{"formula": "CHf2N2Nb", "sg": "I4mm", "xc": "r2SCAN+D3(BJ)-ATM+SOC", "N(E) within ~0.2 eV of EF [states/eV per atom]": 0.292}
{"formula": "(101)-oriented AuLa2Pt2 surface", "sg": "P4/mbm", "case": "12.1 Å slab", "xc": "r2SCAN+D3(BJ)-ATM", "remark": "doubtful", "N(E) within ~0.2 eV of EF [states/eV per atom]": 0.575}